Computed values

When the (100) surface of BaCoNiAs2 [I-4m2] (t_film = 4.0 Å) is calculated with PBE, the WF is 4.2 eV.